First-principles data

GeSi2N4 in R3m by GFN1-xTB (tight binding) → m_e* 0.60 m₀
HfZrTi2O8 in C2/m, +0.5% biaxial strain in the (100) plane by PBEsol (remark: doubtful) → m_e* 0.94 m₀
MgCd2HgSe4 in Amm2 by PBE → m_e* 0.04 m₀
Ta2O5 in C2/m, -1.5% biaxial strain in the (001) plane, other dimensions held by optB88-vdW → m_e* 0.45 m₀
ordered Hg0.25Zn0.75S in Cm by PBE → m_e* 0.13 m₀
ordered In0.5Ga0.5S in I222 by PBE (remark: doubtful: the gap is so narrow that the bands may be inverted) → m_e* 0.38 m₀
RuAsP in Pmn21 by PBE → m_e* 0.76 m₀
YTaO4 in C2/m by LDA → m_e* 1.07 m₀
GeSb2S4 in R3m by rVV10 (remark: doubtful: the gap is so narrow that the bands may be inverted) → m_e* 3.51 m₀
Sr2ZrSnO6 in I4/m by r2SCAN → m_e* 0.53 m₀
ZnSnO2 in P4mm by r²SCAN+rVV10 (remark: doubtful) → m_e* 0.54 m₀
ScFe3O6 in R3 by PBE (remark: doubtful) → m_e* 3.26 m₀
HfZrO4 in P21, -0.8% biaxial strain in the (100) plane by revPBE → m_e* 1.61 m₀
BaSrTi2O6 in Pm, +0.8% biaxial strain in the (100) plane by PBEsol → m_e* 0.60 m₀
NaLiNb2O6 in R3, -2.4% uniaxial strain along [0001] by PBEsol → m_e* 1.23 m₀
HfSnTi2O8 in P2 by PBEsol → m_e* 1.23 m₀